DFT results

| crystal | symmetry | method | remark | result |
|---|---|---|---|---|
| Mn2CdSi | P4/mmm | PET-OMat-S (machine-learned potential) | without LO-TO splitting | highest-frequency Γ mode without LO–TO splitting 330 1/cm |
| BaTiP2S8 | P-3, trigonal | DFT-HSE06 | - | computed E_g (direct) 1.703 eV |